DFT results

Within DFT (r2SCAN), N_O point defect close to the interface of amorphous HfO2 on amorphous InGaZn4O7 (1.9 Å into the amorphous InGaZn4O7 from interface 2, at a site bonded to 1 Ga + 1 In + 2 Zn) (remark: one site in one model; shallow levels aren't counted; a nearby site is lower; a lower state of another sort isn't counted; includes a wider rearrangement of the stack; a more oxidized form may be more stable) is found to have a stable charge with the Fermi level at the VBM of amorphous InGaZn4O7 of 5 e and a stable charge with the Fermi level at the CBM of amorphous InGaZn4O7 of -1 e.

Within HISS, C_O point defect close to the interface of amorphous Al2O3 on amorphous InGaZn4O7 (6.6 Å into the amorphous InGaZn4O7 from interface 1) (remark: one site in one model; shallow levels aren't counted; a nearby site is lower; a lower state of another sort isn't counted; includes a wider rearrangement of the stack) is found to have a stable charge with the Fermi level at the VBM of amorphous InGaZn4O7 of 6 e and a stable charge with the Fermi level at the CBM of amorphous InGaZn4O7 of -2 e.